Computed values

We ran r²SCAN on a neutral vacant Ag site (site 2 of 3) in tetragonal Ag$_{6}$Cu (I4/mmm) (35 atoms per supercell) and found that its N(E) within ~0.4 eV of E$_{F}$ is 0.259 states/eV per atom.

When tetragonal Mn$_{2}$Pd$_{12}$BiSb (I4/mmm) is calculated with TASK, the N(E) within ~0.4 eV of E$_{F}$ is 0.563 states/eV per atom, the DOS spin polarization near E$_{F}$ is -3.61 % and the largest on-site spin moment is 4.360 Bohr magnetons.

We ran HSEsol+SOC on a monoclinic Cs$_{2}$OsO$_{2}$F$_{4}$(010) slab (C2/m) (12.6-Å-thick slab) and found that its ionization potential is 6.18 eV.

We ran r2SCAN+D3(BJ)-ATM on monoclinic ScBi$_{2}$S$_{4}$Cl (C2/m) (remark: doubtful: it includes the strain energy of another functional's geometry) and found that its E$_{f}$ is -1.19 eV/atom.

We ran r2SCAN+D3(BJ) on a neutral Cu vacancy (site 2 of 6) in Mg3Cu8Zn (Cm) (36-atom cell) and found that its N(E) within ~0.4 eV of E$_{F}$ is 0.342 states/eV per atom.

When the (100) surface of Pb4Se3Te (Imm2) (12.4 Å film) is calculated with HISS+SOC, the ionization potential is 4.73 eV.

We ran r²SCAN on a (100) thin film of Ta$_{4}$WC$_{5}$ (around 14 Å thick, {211} surface in the parent cubic setting, substitutional Nb on the outermost Ta sites) and found that its N(E) within ~0.2 eV of E$_{F}$ is 0.428 states/eV per atom.

We ran HISS+SOC on a tetragonal Sr$_{2}$La$_{4}$Sn$_{3}$O$_{2}$(101) slab (I4/mmm) (4.8-Å-thick slab) (remark: doubtful: the gap is so narrow that the bands may be crossed or inverted) and found that its computed minimum vertical band gap is 0.127 eV.

We ran PET-OMAD-S+D3(BJ) (machine-learned potential) on neutral interstitial H in orthorhombic ordered Mg$_{0.5}$Cd$_{0.5}$S$_{0.75}$Se$_{0.25}$ (Cmmm) (supercell size: 32 atoms, reference: pure elements) and found that its defect formation energy is 0.93 eV.

When Sc-site Hf in cubic ScAgZn$_{2}$ (Fm$\bar{3}$m) (substitution level 1/8) is calculated with r2SCAN+SOC, the substitutional energy is 0.75 eV.

We ran HSE on a hexagonal Co$_{5}$Ge$_{3}$(10$\bar{1}$1) slab (P6$_{3}$/mcm) (5.6-Å-thick slab) (remark: doubtful: it includes the strain energy of another functional's geometry) and found that its surface energy γ is 1.09 J/m^2.

When cubic Mg$_{4}$SeO$_{3}$ (Pm$\bar{3}$m) is calculated with r²SCAN, the conduction-band effective mass is 0.29 m0.

We ran PET-OMat-S (machine-learned potential) on a neutral vacant S site (site 3 of 5) in trigonal Ti$_{2}$Pt$_{3}$S$_{5}$Se$_{5}$ (P3m1) (supercell size: 45 atoms, reference: pure elements) (remark: doubtful: it includes the strain energy of another functional's geometry) and found that its defect formation energy is 1.41 eV.

When a hexagonal RuRh$_{3}$(10$\bar{1}$0) slab (P6$_{3}$/mmc) (9.3-Å-thick slab) is calculated with HSE, the computed band gap is 0.00 eV.

When Cl substituting for Se in CdHg2S2Se (C2) (1 in 4) is calculated with rVV10, the substitutional energy is -0.14 eV.

When a tetragonal TiV$_{3}$(001) slab (P4/nmm) (12.5-Å-thick slab) is calculated with GGA-PBEsol, the N(E) within ~0.2 eV of E$_{F}$ is 1.612 states/eV per atom.